## InGaZnO4 (space group P2/m), W on Ga's site, Ga and Zn ordered in rows, charge +2, spin 1/2, about Cs symmetry, nucleus: W with 5 O at 1.84 to 2.11 Å, part of the defect and with the most spin
DD-PBE0 on HSE06 geometries results
remark: transition-metal guests' couplings missed their lab check; sensitive to the k-mesh; the orbital term is left out, and may be large; the isotropic part lacks core polarization
axial hyperfine parameter b for ¹⁸³W (with A∥ = a + 2b): -32.7 MHz

## bixbyite In₂O₃, vacancy-W pair (V_In–W_In), charge +1, spin 1/2, on the In site with 6 O at a mean 2.18 Å and the In site with 6 O at a mean 2.19 Å, about C1 symmetry, nucleus: W with 6 O at 1.78 to 2.15 Å, part of the defect, 5.44 Å from the atom with the most spin
r2SCAN on HSE06 geometries results
remark: transition-metal guests' couplings missed their lab check; this charge is never the stable one; the isotropic part lacks core polarization; in a test radical the isotropic part was over 25% off the all-electron value
axial hyperfine parameter b for ¹⁸³W (with A∥ = a + 2b): 0.02 MHz

## monoclinic HfO₂ (space group P2₁/c), W-S pair (W_Hf–S_O), charge 0, spin 1, on the O site with 3 Hf at a mean 2.08 Å, about C1 symmetry, nucleus: W with 6 O at 2.07 to 2.18 Å and 1 S at 2.28 Å, part of the defect and with the most spin
PBEsol on HSE06 geometries results
remark: transition-metal guests' couplings missed their lab check; the orbital term is left out, and may be large; the isotropic part lacks core polarization
axial hyperfine parameter b for ¹⁸³W (with A∥ = a + 2b): 9.69 MHz